Calculated properties

r²SCAN gives a substitutional Re impurity at the Ga site (ReGa) in β-gallium sesquioxide (on the 4i site with 6 O neighbours at a mean 2.00 Å) (remark: the spin is unsure) a number of unpaired electrons in the +4 charge state of 0.0, a number of unpaired electrons in the +3 charge state of 1, a number of unpaired electrons in the +2 charge state of 2, a number of unpaired electrons in the +1 charge state of 3, a μ_Re in the PAW sphere at defect charge state q = +3 of 0.84 Bohr magnetons and a μ_Re in the PAW sphere at defect charge state q = +2 of 1.66 Bohr magnetons.
r²SCAN predicts that a substitutional Ir impurity at the Ga site (IrGa) in hexagonal gallium mononitride (remark: the spin is unsure) has a number of unpaired electrons in the +2 charge state of 0.0, a number of unpaired electrons in the +1 charge state of 1, a number of unpaired electrons in the 0 charge state of 2, a number of unpaired electrons in the -1 charge state of 3, a μ_Ir in the PAW sphere at defect charge state q = +1 of 0.56 Bohr magnetons and a μ_Ir in the PAW sphere at defect charge state q = 0 of 1.19 Bohr magnetons.
r²SCAN predicts that a vanadium substitutional in diamond (carbon) has a number of unpaired electrons in the +1 charge state of 0.0, a number of unpaired electrons in the 0 charge state of 1, a number of unpaired electrons in the -1 charge state of 2, a μ_V in the PAW sphere at defect charge state q = 0 of 0.90 Bohr magnetons and a μ_V in the PAW sphere at defect charge state q = -1 of 1.69 Bohr magnetons.
r2SCAN+rVV10 gives Hf on Mo's site in 2H-MoS2 in P63/mmc (remark: the spin is unsure) a number of unpaired electrons in the 0 charge state of 0.0, a number of unpaired electrons in the -1 charge state of 1, a number of unpaired electrons in the -2 charge state of 0.0 and a μ_Hf in the PAW sphere at defect charge state q = -1 of 0.06 Bohr magnetons.
r²SCAN predicts that a substitutional Hf impurity at the C site (HfC) in 3C-carborundum in F-43m (remark: the spin is unsure) has a number of unpaired electrons in the +4 charge state of 0.0, a number of unpaired electrons in the +3 charge state of 1, a number of unpaired electrons in the +2 charge state of 0.0, a number of unpaired electrons in the +1 charge state of 1, a number of unpaired electrons in the 0 charge state of 0.0 and a μ_Hf in the PAW sphere at defect charge state q = +3 of 0.30 Bohr magnetons.
r²SCAN predicts that B on O's site in rutile GeO2 in P42/mnm has a number of unpaired electrons in the +5 charge state of 0.0, a number of unpaired electrons in the +4 charge state of 1, a number of unpaired electrons in the +3 charge state of 0.0, a number of unpaired electrons in the +2 charge state of 1, a number of unpaired electrons in the +1 charge state of 0.0 and a number of unpaired electrons in the -1 charge state of 0.0.
r²SCAN gives Ga on Si's site in beta-Si3N4 in P63/m a number of unpaired electrons in the 0 charge state of 1, a number of unpaired electrons in the -1 charge state of 0.0 and a μ_Ga in the PAW sphere at defect charge state q = 0 of -0.01 Bohr magnetons.
r²SCAN predicts that a substitutional Zn impurity at the Zr site (ZnZr) in t-zirconium(IV) oxide has a number of unpaired electrons in the +3 charge state of 1, a number of unpaired electrons in the 0 charge state of 0.0, a number of unpaired electrons in the -2 charge state of 0.0 and a μ_Zn in the PAW sphere at defect charge state q = +3 of 0.14 Bohr magnetons.
r²SCAN predicts that an interstitial Ta atom (Ta_i) in triclinic ordered Hf0.5Zr0.5O2 in P-1 (an ordered alloy) (remark: the spin is unsure; a lower state may be missing) has a number of unpaired electrons in the +5 charge state of 0.0, a number of unpaired electrons in the +4 charge state of 1, a number of unpaired electrons in the +2 charge state of 1, a number of unpaired electrons in the +1 charge state of 0.0, a μ_Ta in the PAW sphere at defect charge state q = +4 of 0.44 Bohr magnetons and a μ_Ta in the PAW sphere at defect charge state q = +2 of 0.40 Bohr magnetons.
r²SCAN predicts that Na on B's site in Al7BN8 in Cm (an ordered alloy) (remark: the spin is unsure) has a number of unpaired electrons in the -1 charge state of 1 and a number of unpaired electrons in the -2 charge state of 0.0.
r²SCAN predicts that As on Se's site in Zn4SeS3 in P-43m (an ordered alloy) (remark: the spin is unsure) has a number of unpaired electrons in the 0 charge state of 1 and a number of unpaired electrons in the -1 charge state of 0.0.
r²SCAN gives a substitutional W impurity at the Al site (WAl) in zinc-blende aluminium arsenide (remark: the spin is unsure) a number of unpaired electrons in the +1 charge state of 2 and a μ_W in the PAW sphere at defect charge state q = +1 of 1.64 Bohr magnetons.
r²SCAN gives a substitutional Cd impurity at the Al site (CdAl) in CuAu-ordered Ga0.5Al0.5As in P-4m2 (an ordered alloy) a number of unpaired electrons in the 0 charge state of 1, a number of unpaired electrons in the -1 charge state of 0.0 and a μ_Cd in the PAW sphere at defect charge state q = 0 of 0.02 Bohr magnetons.
r²SCAN gives an interstitial F atom (F_i) in zinc-blende boron monophosphide in F-43m (remark: the spin is unsure; a lower state may be missing) a number of unpaired electrons in the +1 charge state of 0.0, a number of unpaired electrons in the 0 charge state of 1, a number of unpaired electrons in the -1 charge state of 0.0 and a μ_F in the PAW sphere at defect charge state q = 0 of 0.04 Bohr magnetons.
r²SCAN gives an interstitial H atom (H_i) in cuprite red copper oxide a number of unpaired electrons in the +1 charge state of 0.0, a number of unpaired electrons in the 0 charge state of 1, a number of unpaired electrons in the -1 charge state of 0.0 and a μ_H in the PAW sphere at defect charge state q = 0 of 0.07 Bohr magnetons.
r²SCAN predicts that a substitutional H impurity at the N site (HN) in cubic boron nitride (BN) in F-43m has a number of unpaired electrons in the +2 charge state of 0.0, a number of unpaired electrons in the +1 charge state of 1, a number of unpaired electrons in the 0 charge state of 0.0, a number of unpaired electrons in the -2 charge state of 0.0 and a μ_H in the PAW sphere at defect charge state q = +1 of 0.05 Bohr magnetons.
r²SCAN gives a substitutional Ti impurity at the Li site (TiLi) in LiNbO3-type lithium metatantalate (remark: the spin is unsure) a number of unpaired electrons in the +3 charge state of 0.0, a number of unpaired electrons in the +2 charge state of 1, a number of unpaired electrons in the 0 charge state of 1, a number of unpaired electrons in the -1 charge state of 0.0, a μ_Ti in the PAW sphere at defect charge state q = +2 of 0.74 Bohr magnetons and a μ_Ti in the PAW sphere at defect charge state q = 0 of 0.69 Bohr magnetons.
r2SCAN+rVV10 gives a substitutional Cl impurity at the S site (ClS) in 2H-tungsten(IV) sulfide in P6_3/mmc a number of unpaired electrons in the +1 charge state of 0.0, a number of unpaired electrons in the 0 charge state of 1, a number of unpaired electrons in the -1 charge state of 0.0 and a μ_Cl in the PAW sphere at defect charge state q = 0 of 0.07 Bohr magnetons.
r2SCAN+rVV10 gives a substitutional Cr impurity at the As site (CrAs) in monoclinic diarsenic triselenide (As2Se3) in C2/m (on the 4i site with 6 Se neighbours at a mean 2.68 Å) a number of unpaired electrons in the 0 charge state of 3 and a μ_Cr in the PAW sphere at defect charge state q = 0 of 2.78 Bohr magnetons.
r²SCAN gives an interstitial Ru atom (Ru_i) in anatase titanium(IV) oxide (remark: the spin is unsure; a lower state may be missing) a number of unpaired electrons in the +6 charge state of 2, a number of unpaired electrons in the +3 charge state of 1, a number of unpaired electrons in the +2 charge state of 0.0, a number of unpaired electrons in the 0 charge state of 0.0, a μ_Ru in the PAW sphere at defect charge state q = +6 of 1.34 Bohr magnetons and a μ_Ru in the PAW sphere at defect charge state q = +3 of 0.83 Bohr magnetons.
r2SCAN+rVV10 predicts that Ru on Zn's site in ZnTe in F-43m (remark: the spin is unsure) has a number of unpaired electrons in the +2 charge state of 0.0, a number of unpaired electrons in the +1 charge state of 1, a number of unpaired electrons in the 0 charge state of 2, a number of unpaired electrons in the -1 charge state of 3, a μ_Ru in the PAW sphere at defect charge state q = +1 of 0.73 Bohr magnetons and a μ_Ru in the PAW sphere at defect charge state q = 0 of 1.48 Bohr magnetons.
r²SCAN predicts that a substitutional Ba impurity at the In site (BaIn) in rhombohedral IGZO (ZnInGaO4) in R3m has a number of unpaired electrons in the 0 charge state of 1 and a number of unpaired electrons in the -1 charge state of 0.0.
r²SCAN predicts that a substitutional Ru impurity at the Al site (RuAl) in monoclinic ordered In0.125Al0.875N in Cm (an ordered alloy, on the 4b site with 4 N neighbours at a mean 1.90 Å) (remark: the spin is unsure) has a number of unpaired electrons in the +3 charge state of 2, a number of unpaired electrons in the +2 charge state of 1, a number of unpaired electrons in the +1 charge state of 0.0, a number of unpaired electrons in the 0 charge state of 1, a number of unpaired electrons in the -2 charge state of 3 and a μ_Ru in the PAW sphere at defect charge state q = +3 of 1.08 Bohr magnetons.
r²SCAN gives an interstitial O atom (O_i) in cubic calcium difluoride (CaF2) in Fm-3m (remark: the spin is unsure; a lower state may be missing) a number of unpaired electrons in the +1 charge state of 1, a number of unpaired electrons in the 0 charge state of 2, a μ_O in the PAW sphere at defect charge state q = +1 of 0.60 Bohr magnetons and a μ_O in the PAW sphere at defect charge state q = 0 of 1.40 Bohr magnetons.